Compound & System & Method & Remark & Favoured charge state with the Fermi energy at the 4H-SiC VBM [e] & Most stable charge state when E$_{F}$ lies at the CBM of 4H-SiC [e] \\
\hline
interstitial H atom close to the interface between SiO$_{2}$ and 4H-SiC(11$\bar{2}$0) & on the a-SiO$_{2}$ side, 4.3 Å from interface 1, bonds: 1 O at charge +1, 1 Si at charge -1 & r2SCAN & one site in one model; shallow levels aren't counted & 1 & -1 \\